dissociative electron attachment to gas-phase TeI4 yielding I⁻ and TeI3 by PBE0-D3(BJ)//ωB97X-D3(BJ) (remark: not checked against measurements) -> Eth (thermochemical, 0 K) -1.82 eV
gas-phase dissociative electron attachment e⁻ + InCl2(StBu) → InCl(StBu) + Cl⁻ by PBE0-D3(BJ)//ωB97X-D3(BJ) (remark: not checked against measurements) -> Eth (thermochemical, 0 K) 0.23 eV
gas-phase ion-pair formation e⁻ + BEt2 → BEt⁺ (rearranged) + C2H5⁻ + e⁻ by ωB97M-V//ωB97X-D3(BJ) (remark: not checked against measurements) -> Eth (thermochemical, 0 K) 11.76 eV
electron-induced heterolytic cleavage CHFBrI → CHBrI⁺ + F⁻ in the gas phase by ωB97M-V//ωB97X-D3(BJ) (remark: not checked against measurements) -> Eth (thermochemical, 0 K) 9.15 eV
gas-phase electron-impact dissociative ionization InH2(AsH3) + e⁻ → H⁺ + InH(AsH3) + 2e⁻ by PBE0-D3(BJ)//ωB97X-D3(BJ) (remark: not checked against measurements) -> Eth (thermochemical, 0 K) 15.16 eV
electron-induced heterolytic cleavage WOCl → WO⁺ + Cl⁻ in the gas phase by ωB97M-V//ωB97X-D3(BJ) (remark: not checked against measurements) -> Eth (thermochemical, 0 K) 8.91 eV
dissociative electron attachment to gas-phase CHF2OCH3 yielding H⁻ and CH3OCF2, parent molecule: difluoromethyl methyl ether by r2SCAN-D4//ωB97X-D3(BJ) (remark: not checked against measurements) -> Eth (thermochemical, 0 K) 3.48 eV
gas-phase dissociative electron attachment e⁻ + HfEt(NMe2) → Hf(NMe2) + C2H5⁻ by ωB97M-V//ωB97X-D3(BJ) (remark: not checked against measurements; the spin-orbit correction may lower a closed shell slightly too much) -> Eth (thermochemical, 0 K) 3.01 eV